rVV10 predicts that MnSn2O2Cl2 (space group C2/m) (remark: not the ground state) has a total magnetic moment per atom of 0.7 μB per atom.
GGA-PBEsol predicts that the rock-salt PuBi(110) surface (film thickness 6.7 Å) (remark: not the ground state) has a total magnetic moment per atom of 2.6 μB per atom.
r2SCAN+D3(BJ) gives a neutral Zr-site vacancy (V_{Zr}) in ZrTaNb2 (space group #123) (32-atom cell, μi = μi(pure element)) a formation energy of 2.8 eV.
AK13 gives Cs2CaH4 (space group #139) an effective mass of electrons of 1.30 mₑ.
AM05 gives the TiNb2Mn3(110) surface (space group #123) (film thickness 8.5 Å) a WF of 4.2 eV.
GGA-PBEsol gives an Ag-on-Cd substitution (Ag_{Cd}) in CdAl2SnO6 (space group #164) (1-in-4 replacement) (remark: doubtful: it relaxed to a cell whose proportions differ from the given one's by over 8%) a substitution energy of 2.4 eV.
MACE-MPA-0 (machine-learned potential) gives TiIn2 (space group #65) a formation energy of -0.1 eV atom⁻¹.
r²SCAN gives Pb3SeTe2 (space group #15) a formation energy of -0.6 eV atom⁻¹.